Computed values

Task: estimate the r2SCAN result for AgAuLi2S4Ti in I222 (remark: doubtful: the cell and its end members may not have kept one structure).
Answer: ΔE_mix vs. I-42m Li2Ag2TiS4 and I-42m Li2Au2TiS4 -0.399 meV/atom